compound, symmetry, theory, result
FeSiAsTe, P1, r²SCAN, density 4.97 g/cm³; energy above competing phases 253 meV/atom; cohesive energy 3.53 eV/atom; states at Fermi level 0.19 per eV per atom
Mg1 Mn1 Se6 Ta2, "P3, #143", r²SCAN+rVV10, density 6.98 g/cm³; energy above competing phases 50 meV/atom; cohesive energy 4.81 eV/atom; states at Fermi level 0.27 per eV per atom
Si1 Y4 Zr1, "P4mm, #99", r²SCAN, density 4.72 g/cm³; energy above competing phases 201 meV/atom; cohesive energy 4.65 eV/atom; states at Fermi level 0.65 per eV per atom
In2NbO5, Pbcn, r²SCAN, density 6.08 g/cm³; energy above competing phases 56 meV/atom; cohesive energy 5.39 eV/atom